Simulation summary

compound  symmetry  system  method  remark  result
N7Nb4Zr3  Cm  neutral V_N (site 7 of 7), periodic cell with 42 atoms  DFT-PBEsol  doubtful: the cell isn't fully relaxed  density of states within about 0.4 eV of the Fermi energy 0.345 states/eV per atom
BaGa6Ir  P4/mmm  -  HSE03  -  density of states within about 0.4 eV of the Fermi energy 0.340 states/eV per atom
Al9NiRu2Ti4  P4mm  -  DFT-PBEsol  -  density of states within about 0.4 eV of the Fermi energy 0.687 states/eV per atom
MgY2AlN  P4/mmm  O substituting for N, 1 in 8  DFT (r2SCAN)  -  density of states within about 0.4 eV of the Fermi energy 0.247 states/eV per atom
Ir5Rh3  P4/mmm  Ag substituting for Rh (site 2 of 2), 16.7% Ag  DFT (LDA)  -  density of states within about 0.4 eV of the Fermi energy 1.147 states/eV per atom
HfN6NbTi4  P3m1  neutral Hf_Ti (site 1 of 4), periodic cell with 48 atoms  DFT (LDA)  -  density of states within about 0.4 eV of the Fermi energy 0.410 states/eV per atom
HfWRuC  P-6m2  neutral W interstitial, 32-atom cell  DFT (r2SCAN)  -  density of states within about 0.4 eV of the Fermi energy 0.511 states/eV per atom
La2Mg6Si3  P31m  -  AM05  -  density of states within about 0.4 eV of the Fermi energy 0.236 states/eV per atom
Ti2Pt3Zn  C2/m  -  WC  -  density of states within about 0.4 eV of the Fermi energy 0.679 states/eV per atom; spin polarization P close to the Fermi level 0.58 %; maximum atom-resolved spin moment 0.467 μB
CoPTe  Pmn2_1  neutral Co_P, periodic cell with 24 atoms  r2SCAN+rVV10  doubtful: the average over energy may be far from the value at the Fermi level itself, and can even change the other way  density of states within about 0.4 eV of the Fermi energy 0.252 states/eV per atom
Ag2AlCuSe4  I-4  -  DFT (LDA)  -  density of states within about 0.4 eV of the Fermi energy 0.587 states/eV per atom
Y3Co3In  Cmcm  Sn substituting for In, 1 in 6  DFT-PBEsol  -  density of states within about 0.4 eV of the Fermi energy 0.940 states/eV per atom; spin polarization P close to the Fermi level -8.33 %; net spin magnetization integrated over the cell 5.319 μB; maximum atom-resolved spin moment 0.514 μB
Ca2Cu3O5  Cmmm  Ba_Ca, 1 in every 8 substituted  DFT-PBEsol  -  density of states within about 0.4 eV of the Fermi energy 0.267 states/eV per atom
Cu2LaMg6  P4/mmm  Mn_Cu, 25% Mn substitution  AM05  doubtful: the k-mesh, or the interpolation on it, may be too coarse  density of states within about 0.4 eV of the Fermi energy 0.585 states/eV per atom; spin polarization P close to the Fermi level -10.52 %
Cr8Ru  I4/mmm  neutral C interstitial, 27-atom cell  HSEsol  -  density of states within about 0.4 eV of the Fermi energy 0.609 states/eV per atom
HfSe2SnTe2  P-3m1  hafnium-site vanadium, 1 in every 4 substituted  rVV10  -  density of states within about 0.4 eV of the Fermi energy 0.332 states/eV per atom; spin polarization P close to the Fermi level 31.37 %; maximum atom-resolved spin moment 1.649 μB